Computed values

1. one Ru atom on free-standing pristine monolayer h-BN, at 4% biaxial tension, as-landed position, N_sheet = 72 with PBC: HSE06+rVV10 on r²SCAN+rVV10 geometries E_HOMO − E_vac (atom side) -4.99 eV, LUMO energy referenced to vacuum at the atom-bearing face -2.52 eV
2. dissociation step *O2 → 2 *O on the (100) facet of TiN terminated by both N and Ti: harmonic transition-state theory on r²SCAN+rVV10//rev-vdW-DF2 (remark: the same calculation in rev-vdW-DF2 missed its lab check on barriers; no saddle was found on the path) log10 kf(200 °C) in s⁻¹ 13.0, log10 kf(300 °C) in s⁻¹ 13.0, log10 kf(400 °C) in s⁻¹ 13.1, log10 of the backward rate constant in site⁻¹ s⁻¹ at 300 °C and unit coverages -17.3, log10 of the reaction probability per gas-surface collision at 300 °C 0.0